Calculated properties

r2SCAN, with a core hole gives SbTe₅ (P2/m, #10) an average Te 3d5/2 binding energy (core-hole method) of 572.51 eV and a span of 3d5/2 XPS binding energies over all tellurium sites of 0.90 eV.